Simulation summary

Formula & Case & Functional & Remark & Isotropic ⁹¹Zr hyperfine coupling a [MHz] \\
\hline
monoclinic zirconium oxide & technetium incorporated on the zirconium sublattice, charge -1, spin 1, about C1 symmetry, nucleus: Zr with 7 O at 2.05 to 2.27 Å, 3.18 Å from the atom with the most spin & PBEsol on HSE06 geometries & hardly checked against measurements for such a metal; the isotropic part is numerically unsure by about 3 MHz; the isotropic part lacks core polarization & -8.83 \\